(Mg_Ga + H) near the a-SiO₂/a-InGaZnO₄ interface (model 2), distance from interface 1 into the amorphous InGaZnO₄: 3.9 Å by HSE (remark: one site in one model; a metastable level; the glass itself may hold the carrier; this method missed its lab check) → thermodynamic charge-state transition energy (+1/0) measured from the valence band top of amorphous InGaZnO₄ 0.46 eV
substitutional tin (Sn_Ga) with additional fluorine near the a-Al₂O₃/a-InGaZnO₄ heterointerface, distance from interface 1 into the amorphous InGaZnO₄: 0.6 Å by r²SCAN (remark: one site in one model; one charge is only metastable; the glass itself may hold the carrier; includes a wider rearrangement of the stack; the same calculation in HSE06 missed its lab check) → thermodynamic charge-state transition energy (+1/0) measured from the valence band top of amorphous InGaZnO₄ -0.10 eV
near-interfacial V_O in an amorphous HfO₂/InGaZnO₄ bilayer, both layers amorphous, 3-coordinated site (all Hf) in amorphous HfO₂, 1.8 Å away from interface 1 by HSE (remark: one site in one model; one charge is only metastable; a charge may be bound only by the small cell; a lower structure may be missing; this method missed its lab check) → thermodynamic charge-state transition energy (+2/0) measured from the valence band top of amorphous InGaZnO₄ 4.01 eV, CTL (+2/0) depth below the a-InGaZnO₄ CBM -1.39 eV, thermodynamic charge-state transition energy (+2/0) measured from the valence band top of amorphous HfO₂ 3.70 eV, CTL (+2/0) depth below the a-HfO₂ CBM 1.85 eV